Calculated properties

GeSiO₄ (space group P2); HSE06@PBE; calculated direct band gap: 6.276 eV
Pb₂HfSnO₆ (space group I4mm); HSE06@PBE; calculated direct band gap: 3.799 eV
InBN₂ (space group Cm); HSE06@PBE; calculated direct band gap: 1.859 eV
Mg₃S₂Se (space group Immm); PBEsol; calculated direct band gap: 2.242 eV
InGaSeTe (space group R3m), -3% biaxial strain in the (0001) plane; PBE+D3(BJ); calculated direct band gap: 0.938 eV
Zn2SSe (space group R3m); HSE06@PBE; calculated direct band gap: 2.579 eV
rocksalt lead sulfide; LDA+SOC (remark: doubtful: the gap is so narrow that the bands may be crossed or inverted); calculated direct band gap: 0.136 eV [observed: smallest direct gap 0.41 eV (rocksalt, 300 K, direct)]
Sn₅O₆ (space group P2₁/c); HSE06@PBE; calculated direct band gap: 2.360 eV